Simulation summary

Compound	Symmetry	Case	Method	Remark	⁹¹Zr isotropic hyperfine coupling constant [MHz]
monoclinic ZrO2	P21/c	vanadium (V, which isn't a vacancy) on Zr's site, charge -2, spin 3/2, about C1 symmetry, nucleus: Zr with 7 O at 2.03 to 2.28 Å, 3.14 Å from the atom with the most spin	HSE06	hardly checked against measurements for such a metal; the isotropic part is numerically unsure by about 3 MHz; the isotropic part lacks core polarization	-1.70